First-principles data

RPBE predicts that the CsCl-type NiAl Σ3 (111)[1-10] symmetric tilt boundary with Mo replacing Al (1.76 solute atoms per nm²) (remark: not checked against measurements) has an E_seg at the most stable site vs. the same site type in bulk NiAl (negative if bound) of -0.64 eV.